compound & space group & method & mean Bader basin volume (Y) [Å³] & mean Bader basin volume (Pd) [Å³] & mean Bader basin volume (Zn) [Å³] & mean Bader basin volume (Ga) [Å³] \\
\hline
YPdZnGa2 & I-4m2 & r²SCAN & 16.4 & 21.4 & 15.7 & 18.4 \\